With DFT-PBEsol, we obtain for rhombohedral Be₂SSe₄Zn₃ (space group R3m, #160) (at 6 gigapascals) (remark: without LO-TO splitting) a highest Γ-point phonon frequency of 587 cm-1.
Calculations on monoclinic CoMg₄NiO₆ (space group C2/m, #12) with DFT-r2SCAN (remark: doubtful) yield an electron effective mass of 8.97 m_e.